Simulation summary

Q: What does r2SCAN give for the Y 3d core level of CaYO(BO3) (space group Pnma) (reference: yttrium, in space group 194)?
A: The core-level binding energy referenced to the VBM is 154.75 eV, the core-level ΔE_b is -1.05 eV, the core-level shift excluding final-state screening is -3.65 eV and the final-state contribution to the core-level shift is 2.60 eV.